DFT results

Formula	Space group	Case	Theory	Remark	net spin magnetisation per cell [μ_B]	Largest local magnetic moment (spin contribution) [μ_B]
GeN8Si2Sn3	Pm	N-site C (C_N) (site 2 of 8), 12.5% C	LAK	doubtful	0.111	0.058
YAlO3 (yttrium aluminum oxide)	R32	Al-site Ge (Ge_Al), 1 in 8	PBE+U	-	0.999	0.310
ZnNi3O4 (zinc nickel oxide)	R-3m	neutral vacancy on the Ni sublattice (V_Ni), 32-atom cell	DFT (PBEsol)	-	0.000	1.331
K3TaO8 (potassium tantalum oxide)	I-42m	Ta-site Ti (Ti_Ta), 1 in 4	r2SCAN meta-GGA	-	1	0.111